First-principles data

Ag3Cu3N2 [P-4m2, No. 115], +1.5% uniaxial strain along [110] / GGA-PBE / m_e* 0.61 mₑ
Ba2SrSO6 [Fm-3m, No. 225] / r²SCAN / m_e* 0.51 mₑ
SnSi2O6 [C2], at 9 GPa / GGA-PBE / m_e* 0.50 mₑ
WMo3S8 [P-6m2] / GFN1-xTB (tight binding) (remark: doubtful: it relaxed to a cell whose proportions differ from the given one's by over 8%) / m_e* 0.90 mₑ
KBiZr2O6 [Pmm2, No. 25], +3.6% uniaxial strain along [010] / rev-vdW-DF2 (remark: doubtful) / m_e* 1.30 mₑ
cubic BaTiO3 [Pm-3m, No. 221], +1% biaxial strain in the (111) plane / LDA / m_e* 0.57 mₑ [expt.: unstrained BaTiO3 (phase not stated): electron mass 10 m_e (smallest effective mass, slightly oxygen-deficient)]
HfGe2SiO8 [C2/m, No. 12] / LDA / m_e* 0.38 mₑ
GeC2O6 [C2] / GGA-PBE / m_e* 0.77 mₑ
ordered PbS0.5Se0.5 [Imma, No. 74] / LDA / m_e* 0.16 mₑ
MgCdZn2O4 [Ima2, No. 46] / PBEsol+U / m_e* 0.20 mₑ
ordered Al0.5In1.5O3 [R3, No. 146] / GGA-PBEsol / m_e* 0.20 mₑ
BiSbGa2Te6, sheet, +6% biaxial strain in its plane / LDA / m_e* 0.20 mₑ
NaReS4 [I4_1/amd, No. 141] / GGA-PBE / m_e* 0.69 mₑ
WMoO6, sheet, +1.5% uniaxial strain along a shortest lattice vector / GGA-PBE / m_e* 0.51 mₑ
cubic perovskite PbTiO3 / GGA-PBEsol (remark: doubtful) / m_e* 0.66 mₑ
K2PdC2 [P-3m1], -2.25% biaxial strain in the (10-10) plane / GGA-PBE (remark: doubtful) / m_e* 0.35 mₑ
YGaN2 [P3m1, No. 156] / GGA-PBEsol / m_e* 0.14 mₑ
In2O3 [C2/m, No. 12], -1% biaxial strain in the (100) plane / r2SCAN+D4 / m_e* 0.19 mₑ [expt.: unstrained In2O3 (Ia-3): electron mass 0.3 m_e (crystalline)]
Ga2Al3BN6 [Cm, No. 8] / r²SCAN / m_e* 0.32 mₑ
Y2Si3P4O3 [P-421m] / GGA-PBE / m_e* 0.63 mₑ
Zn4Sn2SiGeN8 [P1, No. 1], -2% biaxial strain in the (001) plane / r²SCAN / m_e* 0.18 mₑ
AlIn2GaN4 [Cm, No. 8], +1.5% shear strain between [010] and [100] / TPSS / m_e* 0.09 mₑ
27R-SiC, +1.6% uniaxial strain along [11-20], other dimensions held / GGA-PBEsol / m_e* 0.39 mₑ [expt.: unstrained SiC (α, P63mc): electron mass 0.6 m_e (averaged effective mass)]
CdInAlO4 [Imma, No. 74] / LDA / m_e* 0.21 mₑ